Computed values

At the r²SCAN level, NbV3Cr2Co2 [I4mm] (remark: doubtful: the reference from which the result counts may be unsound) shows a mixing energy relative to V2CrCo and Nb2CrCo in the P4/mmm structure of 0.611 meV atom⁻¹.